Computed values

Crystal	Symmetry	Functional	Calculated band gap [eV]
Sc$_{4}$AlC$_{2}$Sb	P$\bar{6}$m2	HSE06	0.00